Calculated properties

We ran PBEsol on Co3NiTe4O4 [I4mm] (remark: doubtful: the cell and its end members may not have kept one structure) and found that its enthalpy of mixing ΔH_mix from the P4/nmm end members NiTeO and CoTeO is -70.25 meV per atom. When tetragonal CoNiTe2O2 [P4mm] is calculated with LDA+U (remark: doubtful: it includes the strain energy of another functional's geometry), the enthalpy of mixing ΔH_mix from the P4/nmm end members NiTeO and CoTeO is -5.631 meV per atom.